Computed values

According to r²SCAN+rVV10, a free-standing (101) slab of tetragonal (P42/nmc) HfO2 with 5 cation layers (4 adsorbed H2O per face per 45 Å² surface unit cell, indices based on a 3.6 × 3.6 × 5.2 Å unit cell) (remark: not checked against measurements; it may have no barrier to the lower form; only metastable) has an in-plane surface stress τ in the direction of the 7.13 Å cell vector (positive in tension) of -0.84 N/m, a tension-positive surface stress at right angles to the cell's 7.13 Å side of -1.72 N/m and a magnitude of the shear component of the surface stress along the 7.13 Å axis of 0.55 N/m.